r2SCAN gives an O atom (bonded to 2 In and 2 Zn; 3.70 Å from the defect) at interstitial H (charge +1; as a hydroxyl; nearest metals Ga at 2.3 Å, In at 2.6 Å, Ga at 2.6 Å, Zn at 2.7 Å and Ga at 2.9 Å) in amorphous InGaZnO4 (remark: such values missed their lab check; a learned potential made the glass) a nuclear quadrupole coupling constant C_Q of ¹⁷O of -3.21 MHz and an electric field gradient asymmetry parameter of 0.68.